crystal, space group, system, method, cell volume per atom [Å³ per atom]
AlHfS, P4/nmm, -, PBEsol, 17.4
AlLaSSe, Pm, -, PET-OMat-S (machine-learned potential), 23.5
AlGa2Li3O6, P-31m, -, r²SCAN, 8.7
Cu3Te2, P4mm, -, MS1, 18.8
Pt2YZn, P4/mmm, -, HSE06, 17.5
HgNa2S3SeSn, P1, -, r²SCAN, 27.8
BiSbSeTe2, P2/m, -, PET-OMat-S+D3(BJ) (machine-learned potential), 30.7
CGeSi2, Pmm2, -0.75% strain applied along the [010] axis, GFN1-xTB (tight binding), 16.9